Calculated properties

- SrWO₄ (strontium tungstate) (I4₁/amd): DFT (PBE) magnetic moment per atom 0.00 μB per atom
- Cs₃Lu₂Cl₉ (R3m): DFT (PBE) magnetic moment per atom 0.00 μB per atom
- KBa2Zn3Si3 (P-62m): DFT (PBE) calculated band-gap energy 0.00 eV
- Li₂ZrSiO₅ (P4/nmm): DFT (r2SCAN) calculated density 3.60 g/cm3, decomposition energy (negative if stable) 57 meV atom⁻¹, cohesive energy per atom 6.09 eV atom⁻¹